Simulation summary

At the mBEEF level, Lu1 Sc1 Se2 (space group R3m) shows a formation enthalpy of -1.63 eV/atom.

According to HSEsol, Al1 Ir1 Ru1 Ta1 (space group Pmmm) (remark: without LO-TO splitting) has a highest phonon wavenumber at q = 0 (without LO–TO splitting) of 326 cm-1.

According to r2SCAN meta-GGA, Al3 Pt1 Ru2 (space group P4/mmm) has a volume per atom of 13.5 Å³ per atom.

According to r2SCAN meta-GGA, GaIn4As3P2 (space group R3m) has a volume per atom of 26.3 Å³ per atom.